Calculated properties

Sr4CoTaO8 (Cmmm) by r²SCAN+U shifted to the HSE06 gap -> onset of direct absorption at 1 per μm 4.37 eV, calculated onset above band gap 0.56 eV, onset of direct absorption at 10 per μm 4.79 eV, direct absorption at 589 nm 0.00 per μm, efficiency of an ideal solar cell 0.5 μm thick by direct absorption 0.0 %
F6 K2 V1 (C2/m) by r²SCAN+U shifted to the HSE06 gap -> onset of direct absorption at 1 per μm 3.38 eV, calculated onset above band gap 0.15 eV, onset of direct absorption at 10 per μm 6.25 eV, direct absorption at 589 nm 0.00 per μm, efficiency of an ideal solar cell 0.5 μm thick by direct absorption 0.7 %